Computed values

Crystal; Space group; Case; lab value; Method; Result
CsPd2F6 (cesium palladium fluoride); Imma, orthorhombic; -; -; r2SCAN; "D_calc 4.85 g/cm^3; E_compound − E_competing phases 21 meV atom⁻¹; crystal binding energy relative to isolated atoms 3.44 eV/atom"
SrLu2O4; Pnma; -; -; PBEsol; D_calc 8.70 g/cm^3
Pt2FeGa; I4/mmm; -; -; r2SCAN; "D_calc 15.03 g/cm^3; E_compound − E_competing phases 56 meV atom⁻¹; crystal binding energy relative to isolated atoms 5.19 eV/atom; density of states at the Fermi energy 0.32 per eV per atom"
Ga1 O6 Ra2 Sb1; Fm-3m, cubic; -; -; r2SCAN; "D_calc 8.97 g/cm^3; crystal binding energy relative to isolated atoms 4.82 eV/atom"
RbEuGdF6; P-6; -; -; PBE; "D_calc 6.07 g/cm^3; E_compound − E_competing phases 11 meV atom⁻¹; crystal binding energy relative to isolated atoms 5.15 eV/atom"
Ga1 H6 O6 V1; P1, triclinic; -; -; r2SCAN+U+rVV10; "D_calc 3.65 g/cm^3; E_compound − E_competing phases 28 meV atom⁻¹"
thallium dihydrogen phosphate; P1, triclinic; -; TlH2PO4 (monoclinic, P21/c): density 4.726 g/cm³; optB86b-vdW; "D_calc 4.63 g/cm^3; E_compound − E_competing phases 31 meV atom⁻¹"
Tl2Cu2TiS4; P42/mcm; -; -; r2SCAN+rVV10; "D_calc 6.08 g/cm^3; E_compound − E_competing phases -39 meV atom⁻¹; crystal binding energy relative to isolated atoms 4.18 eV/atom"
CuBeAlS3 (copper beryllium aluminum sulfide); C222, orthorhombic; -; -; PBE; "D_calc 3.14 g/cm^3; E_compound − E_competing phases 32 meV atom⁻¹; crystal binding energy relative to isolated atoms 4.18 eV/atom"
KAgF5 (potassium silver fluoride); P21, monoclinic; -; -; r2SCAN; "D_calc 3.86 g/cm^3; E_compound − E_competing phases 32 meV atom⁻¹; crystal binding energy relative to isolated atoms 2.81 eV/atom"
CuMnF6; P-1; -; -; r2SCAN+U; "D_calc 4.21 g/cm^3; E_compound − E_competing phases -58 meV atom⁻¹"
BaRh2BiSb; I4mm; -; -; r2SCAN; "D_calc 8.70 g/cm^3; crystal binding energy relative to isolated atoms 4.18 eV/atom; density of states at the Fermi energy 0.74 per eV per atom"
Lu4W3Mo3O24; C2; -; -; r2SCAN; "D_calc 7.25 g/cm^3; E_compound − E_competing phases 4 meV atom⁻¹; crystal binding energy relative to isolated atoms 6.48 eV/atom"
MnFe2B (manganese iron boride); I-4, tetragonal; -; -; r2SCAN; "D_calc 7.21 g/cm^3; E_compound − E_competing phases 76 meV atom⁻¹; crystal binding energy relative to isolated atoms 4.85 eV/atom; density of states at the Fermi energy 0.56 per eV per atom"
LaFe4B4 (lanthanum iron boride); P42/n, tetragonal; -; -; PBE; "D_calc 7.00 g/cm^3; E_compound − E_competing phases -43 meV atom⁻¹; crystal binding energy relative to isolated atoms 5.85 eV/atom; density of states at the Fermi energy 0.80 per eV per atom"
intermetallic CrPdPt; P4/mmm, tetragonal; -; -; PBE; "D_calc 13.32 g/cm^3; E_compound − E_competing phases 0 meV atom⁻¹; crystal binding energy relative to isolated atoms 4.68 eV/atom; density of states at the Fermi energy 1.12 per eV per atom"
CsMn3O6; Cm; -; -; r2SCAN; "D_calc 4.24 g/cm^3; E_compound − E_competing phases -12 meV atom⁻¹; crystal binding energy relative to isolated atoms 4.82 eV/atom"
silver indium telluride; Fm-3m, cubic; -; "AgInTe2 (I-42d): cohesive energy 2.68 eV per atom (heat of atomization); AgInTe2 (chalcopyrite, I-42d): density 6.12 g/cm³ (X-ray)"; r2SCAN; "D_calc 7.57 g/cm^3; E_compound − E_competing phases 526 meV atom⁻¹; crystal binding energy relative to isolated atoms 2.30 eV/atom; density of states at the Fermi energy 0.81 per eV per atom"
As2 Cl1 K1 O3; R3m, rhombohedral; -; -; r2SCAN+rVV10; "D_calc 3.41 g/cm^3; E_compound − E_competing phases 0 meV atom⁻¹; crystal binding energy relative to isolated atoms 4.01 eV/atom"
Mn4Ni9Ge3 (manganese nickel germanide); Pm-3m, cubic; -; -; r2SCAN+rVV10; "D_calc 8.57 g/cm^3; E_compound − E_competing phases 65 meV atom⁻¹; crystal binding energy relative to isolated atoms 4.63 eV/atom; density of states at the Fermi energy 0.87 per eV per atom"
Hf9Se (hafnium selenide); P-6m2, hexagonal; -; -; r2SCAN; "D_calc 12.73 g/cm^3; E_compound − E_competing phases 43 meV atom⁻¹; crystal binding energy relative to isolated atoms 6.21 eV/atom; density of states at the Fermi energy 0.54 per eV per atom"
Mn7Cl12 (manganese chloride); R-3, rhombohedral; -; -; r2SCAN; "D_calc 3.11 g/cm^3; E_compound − E_competing phases 134 meV atom⁻¹; crystal binding energy relative to isolated atoms 3.41 eV/atom"
Ba1 Ca1 F1 Sb1; P21/c, monoclinic; spin-unpolarized; -; r2SCAN+rVV10; "D_calc 4.49 g/cm^3; crystal binding energy relative to isolated atoms 4.45 eV/atom"
Cs2BiCl6 (cesium bismuth chloride); I4/mmm, tetragonal; -; -; r2SCAN+rVV10; "D_calc 4.06 g/cm^3; E_compound − E_competing phases 9 meV atom⁻¹; crystal binding energy relative to isolated atoms 3.02 eV/atom; density of states at the Fermi energy 0.22 per eV per atom"
Ge1 K2 S5 Sc2; R3m, rhombohedral; -; -; r2SCAN+rVV10; "D_calc 2.99 g/cm^3; E_compound − E_competing phases 44 meV atom⁻¹; crystal binding energy relative to isolated atoms 4.64 eV/atom"
Rb2KAgF6; I4/m; -; -; r2SCAN; "D_calc 3.89 g/cm^3; E_compound − E_competing phases -29 meV atom⁻¹; crystal binding energy relative to isolated atoms 3.39 eV/atom"
Os2MnSi; Fm-3m; -; -; r2SCAN; "D_calc 14.90 g/cm^3; E_compound − E_competing phases -91 meV atom⁻¹; crystal binding energy relative to isolated atoms 6.35 eV/atom; density of states at the Fermi energy 0.45 per eV per atom"
H1 Sc1 Se1; P-6m2, hexagonal; -; -; r2SCAN; "D_calc 4.98 g/cm^3; E_compound − E_competing phases -52 meV atom⁻¹; crystal binding energy relative to isolated atoms 4.38 eV/atom"
Ag5 Ni2 O10 Sb2; C2/m, monoclinic; -; -; r2SCAN; "D_calc 6.70 g/cm^3; E_compound − E_competing phases 47 meV atom⁻¹; crystal binding energy relative to isolated atoms 3.91 eV/atom"
europium(II) carbonate; R3m, rhombohedral; -; -; r2SCAN; "D_calc 5.56 g/cm^3; crystal binding energy relative to isolated atoms 6.03 eV/atom"
CrGa; Fd-3m; -; -; HSE06+D3; D_calc 6.87 g/cm^3
In4As2Se3; Imm2; -; -; r2SCAN+rVV10; "D_calc 5.37 g/cm^3; E_compound − E_competing phases 16 meV atom⁻¹; crystal binding energy relative to isolated atoms 3.28 eV/atom"